Calculated properties

Zn substituting for Ge in SnGe in Fmmm (under +3% of biaxial strain in the (001) plane, 10% Zn) was studied in rev-vdW-DF2, where its mean density of states in a window of roughly ±0.4 eV centred on E_F equals 0.445 states/eV per atom.

Within LDA, Sn(Ga) in gamma′-Ni3Ga (on 1 of 8 sublattice sites) is found to have a mean density of states in a window of roughly ±0.4 eV centred on E_F of 1.002 states/eV per atom, a net spin magnetic moment per cell of 0.049 μ_B and a maximum site-projected spin moment of 0.002 μ_B.

ordered Ta0.5Nb0.5B in Amm2, orthorhombic was studied in GGA-PBEsol, where its mean density of states in a window of roughly ±0.4 eV centred on E_F equals 0.217 states/eV per atom.

Within GGA-PBEsol, a neutral C vacancy (site 3 of 5) in Al4HfZrC5 in R3m (33-atom cell) is found to have a mean density of states in a window of roughly ±0.4 eV centred on E_F of 0.178 states/eV per atom.

Within GGA-PBEsol, a neutral Pd vacancy in PdNi in P-6m2 (36-atom cell) is found to have a mean density of states in a window of roughly ±0.4 eV centred on E_F of 1.603 states/eV per atom, a near-E_F spin polarization of -63.91 %, a net spin magnetic moment per cell of 18.79 μ_B and a maximum site-projected spin moment of 0.820 μ_B.

Ag(Ir) in IrRh2Sn in I4/mmm, tetragonal (on 1 of 8 sublattice sites) was studied in GGA-PBE, where its mean density of states in a window of roughly ±0.4 eV centred on E_F equals 0.835 states/eV per atom.

Within LDA, V(Cd)^0 in a sheet of CdNiTiTe4 (28-atom simulation cell) is found to have a mean density of states in a window of roughly ±0.4 eV centred on E_F of 0.907 states/eV per atom and a maximum site-projected spin moment of 0.012 μ_B.

Within GGA-PBE, N(C) (next to 3 Nb and 1 Si) in NbSiC2 in P6_3mc, hexagonal (on 1 of 16 sublattice sites) is found to have a mean density of states in a window of roughly ±0.4 eV centred on E_F of 0.383 states/eV per atom.

Ce(La) in LaB4C2 in Amm2, orthorhombic (on 1 of 4 sublattice sites) was studied in GGA-PBE (remark: doubtful), where its mean density of states in a window of roughly ±0.4 eV centred on E_F equals 0.401 states/eV per atom.

Sr2ZrRuO6 in P4/mmm, tetragonal was studied in WC, where its mean density of states in a window of roughly ±0.4 eV centred on E_F equals 0.337 states/eV per atom, its near-E_F spin polarization equals -15.03 % and its maximum site-projected spin moment equals 0.938 μ_B.

VMo3N4 in P-3m1, trigonal was studied in LDA, where its mean density of states in a window of roughly ±0.4 eV centred on E_F equals 0.443 states/eV per atom.

Within GGA-PBEsol, WC-type niobium nitride (at a (0001) biaxial strain of +0.75%) is found to have a mean density of states in a window of roughly ±0.4 eV centred on E_F of 0.139 states/eV per atom.

Ga(Al) (site 5 of 6) in Ti2CoAl3 in Pmm2, orthorhombic (doped with 16.7% gallium) was studied in AM05, where its mean density of states in a window of roughly ±0.4 eV centred on E_F equals 0.815 states/eV per atom, its near-E_F spin polarization equals -1.46 %, its net spin magnetic moment per cell equals 1.149 μ_B and its maximum site-projected spin moment equals 0.779 μ_B.

TaMoCN in P3m1, trigonal was studied in GGA-PBEsol, where its mean density of states in a window of roughly ±0.4 eV centred on E_F equals 0.303 states/eV per atom.

ordered Si2.5Ge0.5C2 in Imm2, orthorhombic was studied in TPSS, where its mean density of states in a window of roughly ±0.4 eV centred on E_F equals 0.085 states/eV per atom.

Cu(i)^0 in PtCuAl4 in R-3m, rhombohedral (24-atom simulation cell) was studied in AM05, where its mean density of states in a window of roughly ±0.4 eV centred on E_F equals 0.320 states/eV per atom.

V(Hf)^0 (site 2 of 3) in Hf2CN in C2/m, monoclinic (24-atom simulation cell) was studied in GGA-PBE, where its mean density of states in a window of roughly ±0.4 eV centred on E_F equals 0.299 states/eV per atom.

Within GGA-PBE, V(Pd)^0 in L10 PtPd (biaxially strained by -0.75% in the (001) plane, cell of 32 atoms) (remark: doubtful) is found to have a mean density of states in a window of roughly ±0.4 eV centred on E_F of 1.519 states/eV per atom.

1T-NbS2 in P-3m1 was studied in rVV10, where its mean density of states in a window of roughly ±0.4 eV centred on E_F equals 0.558 states/eV per atom and its maximum phonon frequency at Γ (simulation cell) equals 376.2 1/cm.

Cl(C) (site 3 of 4) in TiHfCN in Pm, monoclinic (doped with 25% chlorine) was studied in TPSS, where its mean density of states in a window of roughly ±0.4 eV centred on E_F equals 0.367 states/eV per atom.

A neutral Cu vacancy (11-fold site) in LaPdCu4 in R3m (24-atom cell) was studied in GGA-PBEsol, where its mean density of states in a window of roughly ±0.4 eV centred on E_F equals 0.420 states/eV per atom.

Within rSCAN, a 2D slab of InAlSTe2 is found to have a mean density of states in a window of roughly ±0.4 eV centred on E_F of 0.258 states/eV per atom.

Within WC, Ta(Zr) in cubic zirconium carbide (doped with 6.25% tantalum) is found to have a mean density of states in a window of roughly ±0.4 eV centred on E_F of 0.170 states/eV per atom.

Within GGA-PBE, GeSi3C3Sn in P3m1 is found to have a mean density of states in a window of roughly ±0.4 eV centred on E_F of 0.119 states/eV per atom.

Within PBE+D3(BJ), Pb(Mg) in Mg2InSn in Cmmm, orthorhombic (doped with 12.5% lead) (remark: doubtful: the k-mesh, or the interpolation on it, may be too coarse) is found to have a mean density of states in a window of roughly ±0.4 eV centred on E_F of 0.415 states/eV per atom.

Sb(Sn) in alpha-tin monoxide in P4/nmm, tetragonal (doped with 25% antimony) was studied in LDA, where its mean density of states in a window of roughly ±0.4 eV centred on E_F equals 0.221 states/eV per atom.

Within SCAN, MoW5C3Si3 in P31m, trigonal is found to have a mean density of states in a window of roughly ±0.4 eV centred on E_F of 0.375 states/eV per atom.

Mo(Re)^0 in MoReS4 in Pmma, orthorhombic (24-atom simulation cell) was studied in LDA, where its mean density of states in a window of roughly ±0.4 eV centred on E_F equals 0.363 states/eV per atom.

Within GGA-PBE, Zr(Ti) in ordered Hf0.5Ti0.5Si in Pmc2_1, orthorhombic (doped with 25% zirconium) is found to have a mean density of states in a window of roughly ±0.4 eV centred on E_F of 0.355 states/eV per atom.

Within r2SCAN+rVV10, a neutral Cu interstitial in Cu2As in P4/nmm (24-atom cell) is found to have a mean density of states in a window of roughly ±0.4 eV centred on E_F of 0.291 states/eV per atom.

MnNi3O4 in P2/m, monoclinic was studied in GGA-PBEsol, where its mean density of states in a window of roughly ±0.4 eV centred on E_F equals 0.416 states/eV per atom and its maximum site-projected spin moment equals 3.686 μ_B.

Sn(Hg) in CsHg2 in Fd-3m, cubic (doped with 25% tin) was studied in r²SCAN (remark: doubtful), where its mean density of states in a window of roughly ±0.4 eV centred on E_F equals 0.454 states/eV per atom.